{"compound": "GeSSe", "system": "isolated sheet", "method": "DFT-PBE", "minimum optical phonon frequency ω_min at the Γ point (imaginary modes negative) [cm^-1]": 121.4}
{"compound": "wurtzite AlAs", "space_group": "P6_3mc, hexagonal", "system": "-2% (10-10) biaxial strain", "method": "GFN1-xTB (tight binding)", "minimum optical phonon frequency ω_min at the Γ point (imaginary modes negative) [cm^-1]": 25.95}